DFT results

Crystal & Space group & Case & Functional & Remark & Result \\
\hline
In2SnS & I-42d & (110) surface, 8.8 Å film & HSE03+SOC & - & theoretical electronic band gap 1.04 eV \\
YClBr$_{2}$ & C2/m & - & r2SCAN+D3(BJ) & doubtful & CBM effective mass 1.36 m_e \\
PdCo$_{2}$Fe$_{2}$ & I4/mmm & - & DFT (PBEsol) & without LO-TO splitting & highest phonon wavenumber at q = 0 (without LO–TO splitting) 298 1/cm \\
Al$_{3}$Ag$_{7}$ & P$\bar{1}$ & Sn substitutional on Al (next to 12 Ag), substituted fraction x = 1/9 & PET-OMAD-S (machine-learned potential) & - & ΔE$_{sub}$ 0.34 eV \\